DFT results

| Compound | Case | Theory | Remark | Result |
|---|---|---|---|---|
| the aqueous cleavage of the B-O bond of B(OH)F-OSi(OH)3 (a cluster model of borosilicate glass) by HF | 3 further explicit waters, etchant at 1 mol/L, associative path | LC-ωPBE-D3(BJ)/SMD//B3LYP-D4 | this method missed its lab check; the change with temperature is unreliable | log₁₀(k<sub>TST</sub>/s⁻¹) per bond (80 °C, [etchant] = 1 M) 4.8 |
| Ga–As bond oxidation in Ga(OH)<sub>2</sub>(H<sub>2</sub>O)-AsH<sub>2</sub> (GaAs cluster model) by aqueous H<sub>2</sub>O<sub>2</sub> | 2 extra explicit H2O, [etchant] = 1 M, multistep oxidation pathway | ωB97M-V/C-PCM//B3LYP-D4 | this method missed its lab check; the change with temperature is unreliable; B3LYP-D4 and ωB97M-V disagree, so the saddle may be misplaced; probably too high, as this functional overestimates saddles with a long O-O bond; the metal has fewer neighbors than in many solids, so may react far more easily than its film; the metal may hold too few waters; ωB97M-V's barriers on metals are below measured ones | log₁₀(k<sub>TST</sub>/s⁻¹) per bond (80 °C, [etchant] = 1 M) -4.0 |
| cleavage of the Si–N bond of the silicon nitride cluster model Si(OH)<sub>3</sub>-NHSiH<sub>3</sub> by H<sub>3</sub>PO<sub>4</sub> in aqueous solution | 3 additional explicit water molecules, 1 M etchant, associative mechanism | PBE0-D3(BJ)/SMD//B3LYP-D4 | this method missed its lab check; the change with temperature is unreliable; ωB97M-V's Si-N barriers are far below those from measured etch rates | log₁₀(k<sub>TST</sub>/s⁻¹) per bond (80 °C, [etchant] = 1 M) 5.2; log₁₀(k<sub>TST</sub>/s⁻¹) per bond (160 °C, [etchant] = 1 M) 4.5 |
| HBr-mediated Ge–S bond scission in the GeS<sub>2</sub> model cluster GeH<sub>2</sub>(OH)-SGeH<sub>3</sub> in water | 3 more waters included explicitly, 1 mol dm⁻³ etchant with its components already associated, proceeds directly with no adduct | r2SCAN-D4/SMD//B3LYP-D4 | this method missed its lab check; the change with temperature is unreliable | per-bond log10 TST rate (rate in s⁻¹) for 1 M preassociated etchant at T = 80 °C 1.7 |
| Si–N scission by H<sub>3</sub>PO<sub>4</sub>(aq) at Si(NH<sub>2</sub>)<sub>2</sub>-NH in cyclo-Si(NH<sub>2</sub>)<sub>2</sub>NH(SiH<sub>2</sub>NH) (Si3N4 cluster model) | 3 additional explicit water molecules, 1 M etchant, associative mechanism | r2SCAN-D4/SMD//B3LYP-D4 | this method missed its lab check; the change with temperature is unreliable; ωB97M-V's Si-N barriers are far below those from measured etch rates | log₁₀(k<sub>TST</sub>/s⁻¹) per bond (80 °C, [etchant] = 1 M) 10.5; log₁₀(k<sub>TST</sub>/s⁻¹) per bond (160 °C, [etchant] = 1 M) 9.1 |
| cleavage of the Si–N bond of the silicon nitride cluster model Si(NH<sub>2</sub>)F<sub>2</sub>-NHSiH<sub>3</sub> by H<sub>3</sub>PO<sub>4</sub> in aqueous solution | 3 additional explicit water molecules, 1 M etchant, associative mechanism | r2SCAN-D4/SMD//B3LYP-D4 | this method missed its lab check; the change with temperature is unreliable; probably overstates the barrier, as another protonated group would leave first; ωB97M-V's Si-N barriers are far below those from measured etch rates | log₁₀(k<sub>TST</sub>/s⁻¹) per bond (80 °C, [etchant] = 1 M) 7.2; log₁₀(k<sub>TST</sub>/s⁻¹) per bond (160 °C, [etchant] = 1 M) 6.7 |
| Si-Si bond-breaking attack of HF<sub>2</sub>⁻(aq) on the SiH<sub>2</sub>(OH)-SiH(SiH<sub>3</sub>)<sub>2</sub> cluster model of silicon | 3 additional explicit water molecules, 1 M etchant, associative mechanism | LC-ωPBE-D3(BJ)/SMD//B3LYP-D4 | this method missed its lab check; the change with temperature is unreliable | log₁₀(k<sub>TST</sub>/s⁻¹) per bond (80 °C, [etchant] = 1 M) 1.6 |
| the aqueous cleavage of the Si-Br bond of Si(SiH3)3-Br (a cluster model of silicon after a halogen's etch) by NH3 | 3 further explicit waters, etchant at 1 mol/L, associative path | PBE0-D3(BJ)/SMD//B3LYP-D4 | this method missed its lab check; the change with temperature is unreliable | log₁₀(k<sub>TST</sub>/s⁻¹) per bond (80 °C, [etchant] = 1 M) 4.4 |
| wet-etch step in which aqueous HF<sub>2</sub>⁻ breaks the Si-O bond of Si(OH)<sub>2</sub>-O in a Si(OH)<sub>2</sub>O(SiH<sub>2</sub>O)<sub>2</sub> ring model of strained SiO<sub>2</sub> | 3 additional explicit water molecules, 1 M etchant, associative mechanism | ωB97M-V/C-PCM//B3LYP-D4 | this method missed its lab check; the change with temperature is unreliable | log₁₀(k<sub>TST</sub>/s⁻¹) per bond (80 °C, [etchant] = 1 M) 5.2 |
| wet-etch reaction in which liquid water breaks the Ge-Ge bond of germanium modeled as a GeH(GeH<sub>3</sub>)<sub>2</sub>-GeH<sub>3</sub> cluster | microsolvated by 3 additional waters, in pure water, direct adduct-free channel | ωB97M-V/C-PCM//B3LYP-D4 | this method missed its lab check; the change with temperature is unreliable; rough, as its top isn't a saddle; ωB97M-V's barriers for Ge and SiGe are far above those from measured etch rates | log10 of the Eyring rate constant per bond (s⁻¹) in pure water at 80 °C -19.1; log10 of the Eyring rate constant per bond (s⁻¹) in pure water at 160 °C -14.4 |
| NH<sub>3</sub>-mediated Al–O bond hydrolysis in Al(OH)<sub>2</sub>(H<sub>2</sub>O)–OAl(OH)<sub>2</sub>(H<sub>2</sub>O) (Al<sub>2</sub>O<sub>3</sub> cluster model) in water | hydrolysis in 1 M etchant with 3 extra explicit solvent waters | r2SCAN-D4/SMD//B3LYP-D4 | this method missed its lab check; the change with temperature is unreliable; the metal has fewer neighbors than in many solids, so may react far more easily than its film; the metal may hold too few waters; ωB97M-V's barriers on metals are below measured ones; forms with a further bridge, which can be much lower, were left out | log₁₀(k<sub>TST</sub>/s⁻¹) per bond (80 °C, [etchant] = 1 M) 7.0 |
| HCl-mediated Ge–Te bond scission in the GeTe model cluster GeH<sub>2</sub>(OH)-TeGeH<sub>3</sub> in water | 3 more waters included explicitly, 1 mol dm⁻³ etchant with its components already associated, proceeds directly with no adduct | PBE0-D3(BJ)/SMD//B3LYP-D4 | this method missed its lab check; the change with temperature is unreliable | per-bond log10 TST rate (rate in s⁻¹) for 1 M preassociated etchant at T = 80 °C 3.7 |
| aqueous cleavage of the Al-N bond of Al(OH)2(H2O)-NHAl(OH)2(H2O) (a cluster model of AlN) by H2O2 (keeping its O-O bond) | 3 extra explicit H2O, [etchant] = 1 M, incoming ligand coordinates to the metal first | ωB97M-V/C-PCM//B3LYP-D4 | this method missed its lab check; the change with temperature is unreliable; the metal has fewer neighbors than in many solids, so may react far more easily than its film; the metal may hold too few waters; ωB97M-V's barriers on metals are below measured ones; forms with a further bridge, which can be much lower, were left out | log₁₀(k<sub>TST</sub>/s⁻¹) per bond (80 °C, [etchant] = 1 M) 5.2 |
| GeH<sub>2</sub>(SiH<sub>3</sub>)-H + HF<sub>2</sub>⁻ (aqueous Ge-H cleavage, SiGe cluster model) | explicit solvation by 3 extra waters, 1 molar etchant, direct channel, not via an adduct | PBE0-D3(BJ)/SMD//B3LYP-D4 | this method missed its lab check; the change with temperature is unreliable; ωB97M-V's barriers for Ge and SiGe are far above those from measured etch rates | log₁₀(k<sub>TST</sub>/s⁻¹) per bond (80 °C, [etchant] = 1 M) -7.3 |
| aqueous cleavage of the In-O bond of In(OH)2(H2O)-OSn(OH)3 (a cluster model of an oxide of In, Ga, Zn or Sn, such as IGZO or ITO) by water | hydrolytic cleavage in neat water with 3 additional explicit waters | PBE0-D3(BJ)/SMD//B3LYP-D4 | this method missed its lab check; the change with temperature is unreliable; the metal has fewer neighbors than in many solids, so may react far more easily than its film; the metal may hold too few waters; ωB97M-V's barriers on metals are below measured ones; forms with a further bridge, which can be much lower, were left out | log10 of the Eyring rate constant per bond (s⁻¹) in pure water at 80 °C 8.2; log10 of the Eyring rate constant per bond (s⁻¹) in pure water at 160 °C 8.7 |
| HF-mediated Ga–P bond scission in the GaP model cluster Ga(OH)<sub>2</sub>(H<sub>2</sub>O)-PH<sub>2</sub> in water | 2 extra explicit H2O, [etchant] = 1 M, incoming ligand coordinates to the metal first | LC-ωPBE-D3(BJ)/SMD//B3LYP-D4 | this method missed its lab check; the change with temperature is unreliable; the metal has fewer neighbors than in many solids, so may react far more easily than its film; the metal may hold too few waters; ωB97M-V's barriers on metals are below measured ones | log₁₀(k<sub>TST</sub>/s⁻¹) per bond (80 °C, [etchant] = 1 M) 4.8 |